Computed values

Rb2 Te2 Zn1 in Ibam, substitutional As on the Te site (As_Te), 1 out of 12
functional: HSE06
computed maximum gap around the Fermi energy: 1.335 eV
computed energy separation between the highest filled and lowest empty states: 1.261 eV
total spin magnetic moment of the cell: 1 Bohr magnetons
largest local spin magnetic moment μ_spin: 0.436 Bohr magnetons

Al2 Ga2 P3 Sb1 in P3m1, substitutional Ge on the Al site (Ge_Al) (next to 3 P and 1 Sb), 25% Ge-doped
functional: SOGGA
remark: doubtful
total spin magnetic moment of the cell: 0.275 Bohr magnetons
largest local spin magnetic moment μ_spin: 0.057 Bohr magnetons

barium acetylide in C2/c
functional: HSEsol
computed minimum direct band gap: 3.254 eV

AgAlSe2O8 in C2/m, Zn substituting for Al, 1 in 4
functional: PBEsol
remark: doubtful
total spin magnetic moment of the cell: 0.183 Bohr magnetons
largest local spin magnetic moment μ_spin: 0.162 Bohr magnetons

Pt2 S3 Se3 V1 in Cm, ultrathin sheet, 1L
functional: HSE06+D3(BJ)
remark: doubtful: this k-mesh is coarse for a metal
EA: 4.67 eV

B1 Ga1 Ni3 in R-3m
functional: r²SCAN
volume per atom: 10.8 Å³/atom

Ir1 Nb8 in I4/mmm, (100) face, 14.5 Å thick
functional: MS1
electron work function: 3.63 eV

hafnium disulphide in R-3m, ultrathin sheet, 2-layer
functional: HSEsol
computed minimum direct band gap: 2.874 eV
hole effective mass (harmonic mean over directions): 0.251 m_e

YCu2BiO2Se2 in P4mm, Zr substituting for Y, 1 in 4
functional: MS0
remark: doubtful: the moment doesn't fit the electron count, so bands are partly filled on this k-mesh
computed maximum gap around the Fermi energy: 0.640 eV
computed energy separation between the highest filled and lowest empty states: 0.000 eV

Co1 Pd7 in C2/m, substitutional Ru on the Co site (Ru_Co), 1 out of 4
functional: HSE06
near-Fermi-level density of states (DOS, window half-width ≈ 0.4 eV): 0.495 states/eV per atom
degree of spin polarisation around E_F: -55.77 %
total spin magnetic moment of the cell: 20.47 Bohr magnetons
largest local spin magnetic moment μ_spin: 2.742 Bohr magnetons

Mo3 V5 in P4/mmm
functional: r2SCAN+rVV10
ΔE_f: -0.11 eV/atom

Co3 Ga4 in R-3m, substitutional Fe on the Co site (Fe_Co) (11-fold site), 1 out of 12
functional: r²SCAN
degree of spin polarisation around E_F: -26.91 %
total spin magnetic moment of the cell: 4.59 Bohr magnetons
largest local spin magnetic moment μ_spin: 2.061 Bohr magnetons